With MACE-MPA-0 (machine-learned potential), we obtain for Ti₃Mo₂Cu in P-3m1 a formation energy of -0.1 eV per atom.
With TASK, we obtain for H4NiO2I2 in Pmna (at 2.5 GPa) (remark: doubtful) a refractive index at 193 nm of 2.190.
Calculations on C₁₀H₁₈Br₂N₄Te₂Sn in P-1 with DD-r2SCANH yield a calculated band gap of 4.5 eV.
With DD-r2SCANH, we obtain for C₁₂H₈AgN₅O₃ in C2 a calculated smallest direct gap of 5.232 eV.
With WC, we obtain for Tl₂CdTiS₄ in I-42m a hole mass (harmonic mean over directions) of 0.755 m_e.
Calculations on Mn6CN2 in P-31m with HSE06 hybrid DFT (remark: doubtful) yield a volume of 13 Å³ per atom.
With SCAN+rVV10, we obtain for ScBiS₃ in R3c (-1% biaxial strain in the (0001) plane) an electron effective mass of 0.68 electron masses.
Calculations on Ta3Co5 in Cmmm with SG4 yield a volume of 13 Å³ per atom.
With MACE-MPA-0 (machine-learned potential), we obtain for CeBiTe in P4/nmm (-4.5% biaxial strain in the (100) plane) an energy relative to the unstrained cell of 30.38 meV/atom and a mean in-plane stress, positive in tension of -3.509 GPa.
With WC, we obtain for Rb₃ScF₆ in Fm-3m a formation energy of -3.4 eV per atom.
Calculations on Co4Al3Si in P4/mmm (at 2.5 GPa) with r2SCAN meta-GGA yield a density of states within about 0.2 eV of the Fermi level of 0.301 states/eV per atom, a spin polarisation near the Fermi level of 57.22 %, a largest spin moment on one atom of 0.717 μB and an orbital moment of the most magnetic element of 0.007 μB.
With HSE06 hybrid DFT, we obtain for SrCaS2O8 in R-3 (remark: doubtful: it includes the strain energy of another functional's geometry) a formation energy of -2.3 eV per atom.
Calculations on TiRu6Si5 in Cmmm with r2SCAN+SOC (remark: doubtful: it includes the strain energy of another functional's geometry) yield a formation energy of -0.7 eV per atom.
Calculations on Sc4AuCu2Ga in R-3m with DFT (PBEsol) yield a density of states within about 0.2 eV of the Fermi level of 0.770 states/eV per atom, a shear modulus (Hill average) of 42.68 GPa, a Young's modulus (Hill average) of 112.2 GPa, an elastic constant C11 of 169.9 GPa, an elastic constant C12 of 71.29 GPa and an elastic constant C13 of 60.53 GPa.
With rVV10, we obtain for C₅FeS₅ in C2/c (at 2 GPa) (remark: doubtful: two programs disagree under rVV10) an electron effective mass of 2.39 electron masses.
Calculations on CoPt3GeSi3 in Pm with PET-OMat-S (machine-learned potential) yield a volume of 15 Å³ per atom.